DFT results

formula & symmetry & functional & density of states within about 0.4 eV of the Fermi energy [states/eV per atom] & G$_{VRH}$ [GPa] & VRH-averaged elastic modulus E [GPa] & ν$_{H}$ & Vickers hardness (empirical model) [GPa] \\
\hline
Ge$_{5}$SiC & Imm2, #44 & DFT (PBEsol) & 0.122 & 54.45 & 135.7 & 0.246 & 8.222 \\